Formula & Symmetry & Functional & Result \\
\hline
Na₂TaNb₅O₁₆ & No. 1 & r2SCANh & theoretical band gap 4.21 eV \\
stannite Ag₂CdGeSe₄ & No. 121 & r²SCAN & energy of formation -0.37 eV/atom \\
Cu₂HgPbTe₄ & No. 121 & PET-OMAD-S (machine-learned potential) & volume 30.4 Å³/atom \\
TiHf₂V & No. 216 & PBEsol+DMFT & largest lasting moment of a d shell in the paramagnet 1.506 μB; largest instantaneous moment of a d shell 2.411 μB; mass enhancement of the quasiparticles 1.813 \\